Simulation summary

When HCOO adsorbed on Rh(111) already carrying 9.9 CO adsorbates per square nanometre (supercell area of 1.01 nm²) is calculated with rev-vdW-DF2, the shortest bond from adsorbate O to surface Rh is 2.08 Å, the longest O-C bond length within the adsorbate is 1.27 Å and the C-H bond length within the adsorbate is 1.10 Å.

We ran r²SCAN+rVV10//rev-vdW-DF2 on the reaction Al(C2H5)3(g) + Ni(CO)4(g) → NiAl(s) + 3 C2H4(g) + 4 CO(g) + 3/2 H2(g) (remark: this method missed its lab check, putting depositions too far uphill) and found that its electronic reaction energy is 4.59 eV, its reaction free energy with each gas at 1 bar (200 °C) is -0.10 eV, its reaction free energy with each gas at 1 bar (300 °C) is -0.95 eV and its reaction free energy with each gas at 1 bar (400 °C) is -1.79 eV.

We ran transition-state theory on optB88-vdW//r²SCAN+rVV10 on the reaction HfCl4 → HfCl3* + Cl* at a full inhibitor layer of trimethylamine (bound by NMe3 → C3H8N* + ½ H2; 3.4 per nm²) on bare W(110) (1.48 nm² cell, gas at 10 Pa) (remark: not checked against measurements; from a constrained structure, not a true saddle; the inhibitors move aside, over an unknown barrier; the product can fall back, so it assumes a further step that takes 1 s; the top may be a constrained point on the way into the layer; with estimated vibrations) and found that its log10 of the net rate per site in s⁻¹, ignoring competing reactions (150 °C) is -3.7, its log10 of the net rate per site in s⁻¹, ignoring competing reactions (250 °C) is -5.7 and its log10 of the net rate per site in s⁻¹, ignoring competing reactions (350 °C) is -7.0.

We ran DD-PBE0 on H_i in a-In-Ga-Zn-O (In:Ga:Zn = 2:1:2) (site average) (remark: a learned potential made the glass; leaves out levels buried in the valence band, so may be too shallow) and found that its filled Kohn-Sham level of H relative to the conduction band minimum (charge -1) is -2.63 eV.

We ran GGA-PBEsol on the 180° ferroelectric domain wall on (110) in tetragonal KNbO3 (under -2% biaxial strain in the plane normal to the polar axis) (remark: not checked against measurements; the path didn't fully converge) and found that its barrier for the whole wall to move one step is 113.5 mJ/m².

When a pair made of interstitial Fe and a substitutional Al atom in c-Si (most stable geometry for each charge state) is calculated with HSE, the transition level above the valence band top at a hydrostatic volume change of -1.5% (+1/0) is 0.158 eV, the transition level above the valence band top at a hydrostatic volume change of +1.5% (+1/0) is 0.196 eV, the transition level above the valence band top at -2% biaxial strain in the (001) plane in the most favourable orientation (+1/0) is 0.059 eV, the transition level above the valence band top at +2% biaxial strain in the (001) plane in the most favourable orientation (+1/0) is 0.046 eV, the transition level above the valence band top at -1% strain under uniaxial stress along [110] in the most favourable orientation (+1/0) is 0.104 eV and the transition level above the valence band top at +1% strain under uniaxial stress along [110] in the most favourable orientation (+1/0) is 0.149 eV.

When Si2Cl6 adsorbed on Si0.5Ge0.5(100)-(2×1), with one H on each dimer atom (coverage 0.82 per nm², intact) is calculated with rev-vdW-DF2//r²SCAN+rVV10 (remark: not checked against measurements; one random arrangement of the alloy), the adsorption energy (negative if bound) is -0.45 eV.

When an O atom (bonded to 1 In and 3 Zn at 1.92 to 2.29 Å) (the higher in coupling of 2 such) in amorphous indium gallium zinc oxide with an atomic ratio of In:Ga:Zn = 1:1:2 (melt-quench model no. 6, without defects) is calculated with r²SCAN (remark: such values missed their lab check; a learned potential made the glass), the quadrupole coupling C_Q of ¹⁷O is 3.33 MHz and the field-gradient asymmetry η is 0.46.

We ran binary-encounter-Bethe (BEB) theory on Hartree-Fock orbitals with an ωB97M-V threshold on gaseous GeCl4(PMe3) (name: tetrachloro(trimethylphosphine)germanium) (remark: not checked against measurements) and found that its peak total electron-impact ionization cross section is 26.6 Å² and its electron energy at the peak of the ionization cross section is 70 eV.

When gaseous GaF (name: gallium monofluoride) is calculated with ωB97M-V//ωB97X-D3(BJ), the vertical ionization energy is 10.69 eV.

We ran ωB97X-D3(BJ) on gaseous InMe(NiPr2)⁺ (singlet, cation of: (diisopropylamido)(methyl)indium) and found that its Hirshfeld charge on the In atom is 0.78 e, its Hirshfeld charge on the methyl ligand is 0.02 e and its Hirshfeld charge on the diisopropylamido ligand is 0.20 e.

When NbO(OH)3(H2O)2 + C4H6O6 = Nb(C4H4O6)(OH)3(H2O) + 2 H2O (aqueous) (ligand, in any protonation state: L-tartrate) is calculated with PBE0-D3(BJ)/SMD//B3LYP-D4 with no outer waters (remark: not checked against measurements, and ωB97M-V/SMD's mean absolute error on binding constants is 8.1 log units), the log10 of the equilibrium constant at 25 °C is 7.7.